DFT results

| Compound | Symmetry | System | Functional | Result |
|---|---|---|---|---|
| Hf3ZrO2 | C2/m | - | GGA-PBEsol | volume 15.1 Å^3/atom |
| wolframite-type ZnWO4 | - | point defect Se_Zn, site fraction 1/4 | HSE | calculated largest gap near E_F 2.315 eV; calculated E_LUMO − E_HOMO 2.315 eV |
| Ba4AgZn | P4/mmm | point defect Cd_Zn, site fraction 1/4 | PET-OMat-S (machine-learned potential) | ΔE_sub -0.25 eV |
| HgZnSe2 | P-4m2 | point defect Ag_Zn, site fraction 1/8 | BEEF-vdW | calculated E_LUMO − E_HOMO 0.000 eV |